Computed values

DFT-PBE run on Dy2MnCu6Zn3 in P2/m finished: heat of formation = -0.21 eV per atom
PBE+U run on orthorhombic O6PbSrTi2 in Pmm2, no. 25, P = 12 GPa finished: theoretical Eg (direct) = 2.708 eV
DFT-r2SCAN run on monoclinic Hf5N6Zr in P2/m, no. 10 finished: cell parameter a = 5.551 Å, cell parameter along the b axis = 3.194 Å, c-axis lattice parameter = 7.840 Å, crystal density = 12.76 g/cm^3, average nearest-neighbour interatomic distance = 2.242 Å, β (conventional cell) = 90.11 °
PET-OMAD-S (machine-learned potential) run on tetragonal GePt2SiTi2 in P-4m2, no. 115, under uniaxial strain of -2.4% in the [100] direction finished: volume = 16.8 Å3/atom
r2SCAN+SOC run on S2Sn, ultrathin sheet finished: frequency of the lowest Γ-point optical mode (negative values denote imaginary frequencies) = 200.4 cm^-1
DFT-PBE run on HfMoCN in P3m1 finished: density of states within about 0.2 eV of the Fermi energy = 0.370 states/eV per atom, mean carrier speed at the Fermi energy = 3.827 10⁵ m/s
DFT-PBE run on rhombohedral LaO6Pb2Ta in R-3, no. 148 finished: heat of formation = -2.34 eV per atom
DFT-r2SCAN run on Hf2P in P-62m, +3% biaxial strain in the (0001) plane finished: out-of-plane strain normal to (0001) = -3.401 %
DFT-r2SCAN run on rock salt CSi in Fm-3m, no. 225 (remark: doubtful: it includes the strain energy of another functional's geometry) finished: relative energy vs. the P3m1 polymorph = 835.7 meV per atom
DFT-PBEsol run on monoclinic Fe3Ru3Si4Y2 in P2/m, no. 10 finished: theoretical band-gap energy = 0.00 eV
DFT-PBEsol run on tetragonal AsIn4N2P in I-42m, no. 121 finished: volume = 20.6 Å3/atom
DFT-PBEsol run on BaPbHf2O6 in P4/mmm, at 2.5 GPa finished: volume = 14.0 Å3/atom